- TaSeS in #156: PBE+D3(BJ) (remark: doubtful: the cell and its end members may not have kept one structure) E_mix (ref. TaSe2 and TaS2, both P-3m1) 3.382 meV per atom